Simulation summary

compound	symmetry	functional	highest longitudinal-optic (LO) polar mode frequency [cm⁻¹]
Na2Mg(SO3)2·2H2O	P-1	r²SCAN and r²SCAN+rVV10	3374
triclinic K₂U₃O₁₄Te₂	P-1	DFT (r2SCAN)	907
FeSb3(PO4)6	R3	r²SCAN+U and HSE06	1284
orthorhombic CdMg₂S₃	Fdd2	DFT (r2SCAN)	407
Ba2Zn2As2O	C2/m	DFT (r2SCAN)	460
tavorite LiFeSO₄F	-	r²SCAN+U and HSE06	1252
kesterite-type ZnCu₂SiSe₄	-	DFT (r2SCAN)	405
Mn3Sb4(N2H4)2(OH)2S8	P-1	r²SCAN+rVV10 and PBEsol+U	3516